{"compound": "K₂CuGaAs₂", "space_group": "P4₂/m", "method": "DD-r2SCANH with spin-orbit coupling", "theoretical band gap [eV]": 1.9}
{"compound": "KLaSiO₄", "space_group": "Pnma", "method": "HSE06 hybrid DFT", "theoretical band gap [eV]": 6.5}
{"compound": "Hf₁₆Ni₃₁HgAl₁₆", "space_group": "Cm", "method": "r2SCAN meta-GGA", "theoretical band gap [eV]": 0.0}
{"compound": "NaBi2OS2Cl", "space_group": "P4/nmm", "method": "HSE06 hybrid DFT", "theoretical band gap [eV]": 1.4}